First-principles data

| Formula | Space group | Theory | S-wave velocity of the polycrystalline material [km s⁻¹] | θD from elastic constants [K] |
|---|---|---|---|---|
| Mg₄Zn₂CdO₇ | C2/m | SevenNet-l3i5 (machine-learned potential) | 3.774 | 573.5 |
| CuAu-ordered Ga₂AsP | - | GFN1-xTB (tight binding) | 2.714 | 315.8 |
| Ba₃SrZr₄O₁₂ | Pm | SevenNet-l3i5 (machine-learned potential) | 3.663 | 490.4 |
| Ni₂CuAu₅ | P2/m | PET-OMat-S (machine-learned potential) | 1.380 | 186.4 |
| Ta4As3P | C2 | PET-OMat-S (machine-learned potential) | 2.906 | 372.9 |
| Ta₂NbWO₆ | Cm | PET-MAD-S 1.6 (machine-learned potential) | 3.161 | 467.2 |
| Ti₂SiGeO₈ | Immm | SevenNet-l3i5 (machine-learned potential) | 5.098 | 789.8 |
| Mg₆SiSnGe | Imm2 | PBE | 3.631 | 417.9 |